Computed values

Co2Ag2Sn3 (Amm2) by r2SCAN meta-GGA → density of states within about 0.2 eV of the Fermi energy 0.607 states/eV per atom, electron spin polarization in an energy window around E_F -33.69 %, maximum local spin moment 1.515 μB
Cs2LiVI6 (P-3m1), +2% uniaxial strain along [0001] by r2SCAN meta-GGA → net spin moment 0.20 μB per atom
NbAlN (#129) by PBEsol+DMFT → highest long-lived on-site d-electron moment in the paramagnetic (PM) phase 0.074 μB, maximum instantaneous local moment of a d shell 1.631 μB, quasiparticle mass renormalization 1.080
MgScPt4Ge2 (#38) by LAK → theoretical bandgap energy 0.00 eV
TlVF8 (Amm2) by WC → V/N 13.7 Å³/atom
GeI3 (#148), on the lattice of SiI3 by GW (G0W0@r2SCAN) → theoretical minimum direct band gap 4.000 eV
Cu2HgSiSeTe3 (#1) by PET-MAD-S 1.6 (machine-learned potential) → V/N 26.8 Å³/atom
Sn2Pb2SSe3 (P3m1) by SOGGA11 → enthalpy of formation -0.33 eV per atom
MgZn3Te4 (P-4m2) by vdW-DF-cx → bulk modulus B 45 GPa
YPdP (#187) by PET-OMat-S (machine-learned potential) → polycrystalline shear modulus in the Voigt-Reuss-Hill approximation 49.97 GPa, Young's modulus (Voigt–Reuss–Hill average) 130.9 GPa, elastic stiffness constant C11 215.8 GPa, elastic stiffness constant C12 127.8 GPa, elastic stiffness constant C13 59.80 GPa, elastic stiffness constant C33 150.1 GPa
Ga5Al3Sb6As2 (#8) by PET-OMat-S (machine-learned potential) → bulk modulus B 49 GPa
Ti3Ru2Fe (#123), at 3 GPa by rev-vdW-DF2 → density of states within about 0.2 eV of the Fermi energy 0.345 states/eV per atom